According to rev-vdW-DF2, an ordered monolayer of the amine C18H39N (R-NH2 → RNH2*, R = octadecyl) on bare WC(0001), ending in W (molecules packed at 3.9 per nm², 2 to a cell) (remark: this kind of calculation missed its lab check; such tilts were far too large) has an average inclination of the tails to the substrate normal of 48 deg. At the rev-vdW-DF2 level, SiH3Cl adsorption on the Ru/Si-terminated CsCl-type RuSi(110) surface bearing 13.4 O per nm² (lateral cell area: 0.97 nm²) (remark: this method missed its lab check on clean surfaces; the surface itself rearranges; the layer rearranges into a lower form than its reference; it may split as it lands; the layer has a lower arrangement that the search missed; may include a further rebuilding of the surface) shows an adsorption energy E_ads (negative = bound) of -0.34 eV.